{"compound": "C16H36I8N4O4Pb3", "space_group": "P-1", "method": "r²SCAN+rVV10 shifted to the HSE06 gap", "refractive index at 589 nm (at 43° from b)": 1.95, "refractive index at 589 nm (at 51° from b)": 2.05, "refractive index at 589 nm (at 40° from c)": 2.11}
{"compound": "C17H15ClCuN2O2", "space_group": "P-1", "method": "r²SCAN+rVV10", "mean Bader charge (N) [e]": -1.32, "mean Bader charge (H) [e]": 0.08, "mean Bader charge (Cu) [e]": 1.17, "mean Bader charge (C) [e]": 0.20, "mean Bader charge (O) [e]": -1.19, "mean Bader charge (Cl) [e]": -0.76}